gaseous V(NtBu)F2, name: (tert-butylimido)difluorovanadium by ωB97M-V//ωB97X-D3(BJ) (remark: not checked against measurements) => adiabatic ionization energy (AIE) 8.78 eV
gaseous BMe(dmp), name: (3-dimethylaminopropyl)(methyl)boron by ωB97M-V//ωB97X-D3(BJ) (remark: not checked against measurements) => adiabatic ionization energy (AIE) 3.99 eV
gaseous WCl5(NHtBu), name: (tert-butylamido)pentachlorotungsten by ωB97M-V//ωB97X-D3(BJ) (remark: not checked against measurements; the ion is at best metastable) => adiabatic ionization energy (AIE) 8.81 eV
gaseous Fe(CO)3(py), name: tricarbonyl(pyridine)iron by r2SCAN-D4//ωB97X-D3(BJ) (remark: not checked against measurements; a ground state's spin is unsure) => adiabatic ionization energy (AIE) 6.88 eV